Relaxed structures from a DFT study of Mg on Ti's site next to a vacancy of O in TiO2 (P42/mnm)

They can include metastable forms, forms that only their symmetry keeps from distorting, and reference structures, such as a clean host or a free molecule. Many lattices were held, and may come from another functional. Learned potentials proposed many of the starting structures, and made any amorphous part.

A supercell with the defect (1 Mg, 95 O and 47 Ti atoms, charge -1, net moment 1 μB), relaxed in HSE06:
143
Lattice="0 9.1924 8.8595 9.1924 0 -8.8595 0 9.1924 -8.8595" pbc="T T T"
O 7.796 7.843 -14.774
O 8.292 5.495 -13.271
O 5.506 8.31 -13.303
O 8.33 10.055 -13.281
Ti 7.013 11.402 -13.32
Ti 9.143 4.588 -11.823
O 7.799 7.795 -11.791
Ti 4.563 9.208 -11.817
O 6.02 10.592 -11.832
O 7.797 12.368 -11.841
Ti 9.155 13.806 -11.816
Ti 9.186 9.207 -11.65
O 3.709 10.101 -10.359
O 8.285 14.676 -10.359
O 8.284 5.478 -10.316
Ti 6.934 6.941 -10.322
O 5.502 8.312 -10.344
O 8.296 10.097 -10.304
Ti 6.856 11.477 -10.337
O 5.506 12.882 -10.334
O 5.974 6.022 -8.858
O 3.198 7.838 -8.945
O 7.79 7.789 -8.854
Ti 4.591 9.151 -8.864
O 5.999 10.607 -8.87
O 3.207 12.387 -8.857
O 7.779 12.389 -8.866
O 6.001 15.18 -8.857
O 7.827 3.123 -8.808
Ti 9.189 9.199 -8.76
Ti 6.681 2.527 -7.399
O 5.433 3.767 -7.395
O 3.672 5.519 -7.379
O 8.272 5.473 -7.384
Ti 6.869 6.826 -7.363
Ti 2.241 6.958 -7.377
O 5.475 8.3 -7.384
O 3.691 10.077 -7.373
O 8.298 10.089 -7.386
Ti 2.254 11.43 -7.39
Ti 6.867 11.548 -7.395
O 5.493 12.895 -7.38
O 8.309 14.694 -7.374
Ti 6.936 16.091 -7.376
O 0.849 8.35 -7.279
O 6.063 1.373 -5.966
O 7.819 3.127 -5.962
O 3.185 3.221 -5.915
Ti 4.491 4.621 -5.878
O 5.973 6.008 -5.911
O 7.781 7.784 -5.917
Ti 9.128 9.135 -5.858
Ti 4.59 9.19 -5.915
O 1.346 10.59 -5.91
O 5.999 10.604 -5.9
O 3.199 12.373 -5.891
O 7.781 12.384 -5.901
Ti 4.536 13.74 -5.893
O 6.021 15.197 -5.892
O 1.374 5.972 -5.807
O 3.225 7.824 -5.805
Ti 0.175 9 -5.701
O 5.488 3.701 -4.463
O 8.291 10.087 -4.456
Ti 6.912 11.474 -4.457
O 3.714 14.672 -4.455
O 3.723 0.912 -4.449
Ti 2.264 2.292 -4.387
O 3.713 5.476 -4.404
O 8.282 5.471 -4.448
Ti 2.384 6.833 -4.45
Ti 6.848 6.881 -4.384
O 5.503 8.311 -4.413
O 3.698 10.097 -4.412
Ti 2.275 11.51 -4.389
O 0.888 12.881 -4.446
O 5.501 12.885 -4.431
Ti 2.361 16.027 -4.397
Ti 6.84 16.065 -4.435
O 0.945 8.244 -4.322
O 3.203 3.201 -2.959
Ti 4.691 4.493 -2.96
O 5.99 5.988 -2.963
O 7.781 7.776 -2.967
Ti 4.606 9.244 -2.965
O 3.186 12.386 -2.958
O 1.417 15.154 -3.012
O 6.001 15.199 -2.962
O 3.232 16.974 -3.015
O 1.416 5.978 -2.909
O 3.214 7.776 -2.914
O 1.403 10.592 -2.943
O 5.995 10.6 -2.942
O 7.785 12.389 -2.944
Ti 4.707 13.716 -2.923
O 0.956 17.428 -1.66
O 8.302 10.084 -1.556
O 0.891 3.696 -1.469
O 3.718 5.478 -1.464
Ti 2.325 6.855 -1.531
O 0.899 8.302 -1.451
O 5.498 8.304 -1.467
O 3.716 10.103 -1.455
Ti 7.029 11.363 -1.453
O 0.881 12.882 -1.485
O 5.471 12.922 -1.451
O 3.698 14.694 -1.52
Ti 2.318 2.331 -1.418
Ti 6.927 6.938 -1.433
Ti 2.319 11.509 -1.442
Ti 2.253 16.103 -1.45
Ti 4.482 13.901 -0.062
O 1.353 15.183 -0.081
Mg 0.13 18.262 -0.105
O 1.422 1.444 0.011
Ti 0.054 4.618 -0.008
Ti 4.58 4.667 0.011
O 1.402 5.99 0.016
O 3.206 7.793 0.02
O 7.754 7.776 0.01
Ti 4.603 9.153 -0.006
O 1.409 10.599 0.008
O 3.176 12.416 -0.008
Ti 0.029 13.769 -0.007
O 6.067 10.56 0.052
O 0.91 3.709 1.481
O 3.708 5.487 1.481
Ti 2.31 6.931 1.48
O 0.899 8.296 1.479
O 5.485 8.285 1.478
O 3.718 10.112 1.476
Ti 2.297 11.438 1.517
O 0.891 12.906 1.476
Ti 0.047 4.618 2.948
O 1.402 5.99 2.932
O 3.204 7.792 2.931
O 1.414 10.607 2.948
Ti 0.031 13.813 2.948
Ti 4.617 9.183 2.951
O 0.893 8.294 4.389
O 0.882 12.882 4.446
Ti 0.049 9.164 5.895
O 1.413 10.598 5.889
